Simulation summary

| compound | symmetry | system | theory | average electron effective mass [m_0] |
|---|---|---|---|---|
| Ga2 N5 Sc2 Y1 | Imm2, orthorhombic | under uniaxial strain of +1.6% in the [001] direction | r2SCAN | 0.36 |